First-principles data

With r2SCAN+rVV10, we obtain for the etch step (*O)3Si(OH) + HF(g) → (*O)3SiF + H2O(g) (HF replacing OH) on amorphous SiO2 with 2.1 OSiMe3 and 2.1 OH per nm² (at the Si that starts bonded to O at 1.60, O at 1.61, O at 1.62 and O at 1.65 Å, whose 1.62 Å bond breaks, 1.45 nm² cell) (remark: this method missed its lab check on barriers; one patch of a glass that a learned potential made; one site of one small amorphous model) an activation barrier (from the adsorbed state) of 1.14 eV, a transition-state energy (relative to the separated reactants) of 0.57 eV and a reverse barrier (from the adsorbed products) of 1.33 eV.

Calculations on the reaction H(g) + Cl* → HCl(g) (abstraction by a radical) at a surface Si atom on Cl-covered Si(001)-2×1, strained by −1.5% in its plane (in-plane supercell area 2.29 nm²) with r2SCAN+rVV10 (remark: this method missed its lab check on barriers) yield an activation barrier (from the adsorbed state) of 0.23 eV, a transition-state energy (relative to the separated reactants) of 0.18 eV, a reverse barrier (from the adsorbed products) of 0.77 eV and an overall barrier (largest rise from any state to a later one, desorption included) of 0.23 eV.